First-principles data

crystal & symmetry & system & theory & volume [Å3/atom] \\
\hline
Mn$_5$Ta & P$\bar{6}$2m & - & DFT-PBEsol & 11.8 \\
Cu$_8$Ga & I4/mmm & -1% strain applied along the [001] axis & DFT-PBEsol & 11.7 \\
Hf$_4$TeSe$_3$ & C2 & -0.8% isotropic strain within the (010) plane & PET-OMAD-S (machine-learned potential) & 19.8 \\
YSc$_4$Ir$_5$ & P4/mmm & - & DFT-PBEsol & 16.8 \\
TaTi4W5 & P4/mmm & - & PET-MAD-S 1.6 (machine-learned potential) & 16.2 \\
BaCu2TiS4 & I222 & at 3 GPa & DFT-PBEsol & 20.3 \\
In$_2$B$_2$N$_3$As & P3m1 & - & r2SCAN+rVV10 & 13.3 \\
PtCuAl6 & P4/mmm & at 6 GPa & DFT (r2SCAN) & 14.2 \\
Ni$_8$CuRhAl$_{10}$ & I4/mmm & +4.5% isotropic strain within the (001) plane & DFT (r2SCAN) & 12.5 \\
Sr$_2$Ca$_4$SeTe$_5$ & C2/m & -2% strain applied along the [010] axis & hybrid DFT (HSE06) & 32.7 \\
GeZr6C6Sn & R3m & - & DFT-PBEsol & 17.2 \\
ZrNiSi$_3$ & Cmmm & P = 6 GPa & HISS+SOC & 14.2 \\
La2Pd4Al3Si & P-4m2 & +0.8% biaxial strain in the (100) plane & DFT (r2SCAN) & 19.5 \\
Co$_7$Pt & Fm$\bar{3}$m & +3% isotropic strain within the (001) plane & EAM (force field) & 11.6 \\
Cs$_2$NbI$_6$ & Fm$\bar{3}$m & +2.4% isotropic strain within the (110) plane & DFT-PBEsol & 42.0 \\
Co$_4$InSn$_2$Sb & I4/mmm & - & DFT (r2SCAN) & 17.0 \\